Calculated properties

Nb3Ru in Fm-3m | OFR2 | computed energy gap: 0.0 eV